- AgGdMg₂ (space group I4/mmm), pressurized to 4.5 GPa: HSE06 density of states within about 0.4 eV of the Fermi level 0.364 states/eV per atom, largest spin moment on one atom 7.372 μB
- Ir₇Zr (space group Fm-3m), under uniaxial strain of +2% in the [110] direction: PET-OMat-S (machine-learned potential) volume 15.2 Å³ per atom
- PbCaTe₂ (space group P4/mmm): HSE06 (remark: doubtful: it includes the strain energy of another functional's geometry) formation energy -1.15 eV per atom
- Cd₆SSe₄Te (space group P3m1): PBEsol volume 22.7 Å³ per atom